| Compound | Symmetry | System | Functional | Remark | Result |
|---|---|---|---|---|---|
| La3NiPt | No. 11 | - | r2SCAN | - | V_zz at the Pt nucleus -21.0 ×10²¹ V/m²; EFG asymmetry parameter η at the Pt site 0.15 |
| a-Ti0.9Si0.1O2 deposited on ML WSe2 | - | - | r2SCAN | a learned potential made the glass; this method failed its lab check | density ρ of the insulating film 2.977 g/cm³; optical permittivity of the dielectric 4.015 |
| MoMnSb | F-43m | - | r2SCAN | - | A^U 1.3 |
| SrSnP | No. 129 | n-type carriers | HSE06 + spin-orbit coupling | - | Seebeck coefficient (1e+18 cm⁻³ doping, 600 K) -4 μV K⁻¹; Seebeck coefficient (1e+19 cm⁻³ doping, 600 K) -4 μV K⁻¹ |
| Ba5Ge2Sb | I4/mcm | - | r2SCAN | - | net spin moment 0.00 μB/atom |
| TlAuHfTe3 | P21/m | 197Au Mössbauer spectrum | r2SCAN+rVV10 | - | Au quadrupole splitting 0.43 mm/s; V_zz at the Au nucleus 3.77 ×10²¹ V/m²; EFG asymmetry parameter η at the Au site 0.72 |
| monolayer SiH stacked on monolayer Bi2Se3 | - | - | HSE06 with a spin-orbit shift | unreliable, as it has next to no gap | computed band gap E_g of Bi2Se3 0.792 eV; computed band gap E_g of SiH 2.907 eV |
| AuBi | No. 194 | - | r2SCAN+rVV10 | - | V_zz at the Au nucleus -11.8 ×10²¹ V/m²; EFG asymmetry parameter η at the Au site 0.00; absolute value of eQV_zz/h at the gold nucleus 156 MHz; highest nuclear quadrupole resonance frequency of gold 78.2 MHz |
| CdZn2O3 | No. 9 | - | r2SCAN | - | one-dimensional rms displacement of Cd atoms at 0 K 0.042 Å; one-dimensional rms displacement of Zn atoms at 0 K 0.044 Å; one-dimensional rms displacement of O atoms at 0 K 0.056 Å |
| CoPt4Cu2 | No. 65 | - | r2SCAN + spin-orbit coupling | - | Co orbital moment for magnetization along the b axis 0.060 Bohr magnetons |
| Li2CeCoH8 | No. 164 | - | HSE06 | - | computed smallest direct band-gap energy E_g,dir 2.81 eV |
| Mn2NiSn3 | Cmmm | - | r2SCAN | - | stiffness matrix element C11 119 GPa |
| NbRh0.75Fe0.25P | No. 62 | chemically disordered alloy | r2SCAN | - | mean abs. μ_spin in Fe spheres 1.56 Bohr magnetons |
| BaAg2MgV2O8 | No. 147 | molybdenum-for-vanadium substitution, reservoirs: phases into which the host would decompose | r2SCAN with HSE06 band edges | - | midgap formation energy 1.12 eV |
| ZnInCrSe4 | No. 74 | - | r2SCAN + spin-orbit coupling | - | magnetocrystalline anisotropy constant 0.014 MJ/m³; magnetocrystalline anisotropy energy 0.014 meV per magnetic atom |
| AlRuO4 | P21/c | neutral Ru vacancy, Ru-rich | r2SCAN | - | E_f (unrelaxed) 10.29 eV |
| BiAuSeS | No. 160 | - | r2SCAN+rVV10 | - | V_zz at the Au nucleus -44.4 ×10²¹ V/m²; EFG asymmetry parameter η at the Au site 0.00 |
| SrY2Si2S8 | No. 9 | n-type carriers | r2SCAN + spin-orbit coupling | - | (S²σ/τ)_max at T = 300 K 7.8 ×10¹⁰ W/(m K² s); (S²σ/τ)_max at T = 600 K 7.8 ×10¹⁰ W/(m K² s); (S²σ/τ)_max at T = 900 K 7.7 ×10¹⁰ W/(m K² s) |
| CaLaAu2Zn2 | P-3m1 | - | r2SCAN | - | V_zz at the Au nucleus 33.4 ×10²¹ V/m²; EFG asymmetry parameter η at the Au site 0.00; absolute value of eQV_zz/h at the gold nucleus 442 MHz; highest nuclear quadrupole resonance frequency of gold 221 MHz |
| CrGeSe3 | No. 148 | - | r2SCAN + spin-orbit coupling | - | Cr orbital moment for magnetization along the c axis -0.008 Bohr magnetons; Cr orbital moment for magnetization along the a axis 0.005 Bohr magnetons; Se orbital moment for magnetization along the a axis 0.004 Bohr magnetons |
| ML PbI2 contacted by VTe2 | - | - | r2SCAN+rVV10 with HSE06 band edges | this method failed a lab check: a barrier's change between two contacts, against spectra | n-type barrier height 0.485 eV |
| ML Bi2Se3 contacted by Pt(100) | - | - | r2SCAN+rVV10 with HSE06 band edges | the sheet didn't stay whole; this method failed a lab check: a barrier's change between two contacts, against spectra | n-type barrier height -0.575 eV |
| Co6Ni5Ir | No. 65 | 193Ir Mössbauer spectrum | r2SCAN | - | Ir quadrupole splitting -0.30 mm/s; V_zz at the Ir nucleus -1.93 ×10²¹ V/m²; EFG asymmetry parameter η at the Ir site 0.00 |
| Na2Bi5AuO11 | P4/mbm | 197Au Mössbauer spectrum | r2SCAN | - | Au quadrupole splitting 3.30 mm/s; V_zz at the Au nucleus 31.1 ×10²¹ V/m²; EFG asymmetry parameter η at the Au site 0.00 |
| MgTi2O2(PO4)2 | P21/c | electrons | HSE06 + spin-orbit coupling | The electrons are so heavy that they may hop rather than move in bands, which the calculation assumes | (S²σ/τ)_max at T = 300 K 6.6 ×10¹⁰ W/(m K² s); (S²σ/τ)_max at T = 600 K 8.5 ×10¹⁰ W/(m K² s); (S²σ/τ)_max at T = 900 K 9.0 ×10¹⁰ W/(m K² s) |
| La4IrPt2 | No. 12 | - | r2SCAN | - | stiffness matrix element C11 52.3 GPa |
| NbO(AsO4) | No. 85 | niobium-on-arsenic antisite, under the most favorable growth conditions for the defect | r2SCAN with HSE06 band edges | - | E_f(q = 0, E_F = E_VBM) 0.63 eV |
| ReP3 | No. 62 | - | HSE06 + spin-orbit coupling | - | intrinsic Seebeck coefficient at 300 K with DOS scattering 257 μV K⁻¹; intrinsic Seebeck coefficient at 600 K with DOS scattering 116 μV K⁻¹; intrinsic Seebeck coefficient at 900 K with DOS scattering 80 μV K⁻¹ |
| SrMg3(CO3)4 | No. 155 | at a temperature of 300 K | r2SCAN | - | median phonon group velocity (heat-carrying modes) 2.7 km s⁻¹ |
| AgCrTeO6 | Cc | - | r2SCAN | - | Weiss temperature -71 K |
| 2H-MoS2 | - | phosphorus-for-sulfur substitution complexed with the hydrogen interstitial | r2SCAN | - | E_bind (isolated defects minus complex) for P(S)′ + H(i)^• ⇌ (P(S)-H(i))^× 1.71 eV |
| Cmm2 V2MoO8(010) on Pm-3m PbTiO3(110) | - | - | r2SCAN+rVV10 with HSE06 band edges | this method missed its lab check | valence band offset ΔE_v (positive if lower in PbTiO3) -0.62 eV; conduction band offset ΔE_c (positive if lower in PbTiO3) -1.36 eV |